DFT results

α-cristobalite SiO2(101) with 4.9 single silanols per nm², reaction Ta-O-H* + SiH3(NiPr2) → Ta-O-SiH3* + HNiPr2 (next cycle's ligand exchange; following O-H* + TaCl5 → O-TaCl4* + HCl and then O-TaCl4* + H2O → O-TaCl3(OH)* + HCl and then O-TaCl3(OH)* + H2O → O-TaCl2(OH)2* + HCl and then O-TaCl2(OH)2* + H2O → O-TaCl(OH)3* + HCl and then O-TaCl(OH)3* + H2O → O-Ta(OH)4* + HCl; the grafted Ta is bonded to one O and one OH of the surface), 1.63 nm² cell; r2SCAN+rVV10 (remark: not checked against measurements); initial-state adsorption energy ΔE<sub>ads</sub> (negative if energetically favourable): -1.01 eV; reaction energy from separated reactants to separated products: -0.88 eV; E(adsorbed products before desorption) − E(separated reactants): -1.45 eV; desorption energy of the gas-phase product: 0.57 eV
bare a-Al<sub>2</sub>O<sub>3</sub>, etch step CF4(g) → CF3 (on 1 Al and 1 O) + F (on 1 Al) (CF4 breaking its C-F bond), cell area 1.11 nm²; rev-vdW-DF2//r2SCAN+rVV10 (remark: not checked against measurements; one patch of a glass that a learned potential made); binding energy of the reactant to the surface (negative if bound): -0.22 eV; reaction energy ΔE<sub>r</sub> (product relative to isolated reactants): -2.29 eV
β-Si3N4(0001) with 6.0 NH2 and 6.0 NH per nm², reaction N-H* + GeH4 → N-GeH3* + H2 (first ligand exchange), 1.50 nm² cell; rev-vdW-DF2//r2SCAN+rVV10 (remark: not checked against measurements); initial-state adsorption energy ΔE<sub>ads</sub> (negative if energetically favourable): -0.19 eV; reaction energy from separated reactants to separated products: -0.02 eV; E(adsorbed products before desorption) − E(separated reactants): -0.08 eV; desorption energy of the gas-phase product: 0.06 eV
MgF2(110), ligand transfer F* + GeCl4 → Cl* + GeFCl3, which hands Cl to a top Mg atom (originally bonded to 5 F), 1.58 nm² cell; RPBE//r2SCAN+rVV10 (remark: not checked against measurements); initial-state adsorption energy E<sub>ads</sub> (negative values indicate binding): 0.21 eV